Calculated properties

r²SCAN gives Co₂NiTi (P4/mmm, no. 123) (cell parameters taken from TiRhCo₂) (remark: doubtful) a net magnetization of 0.45 Bohr magnetons per atom.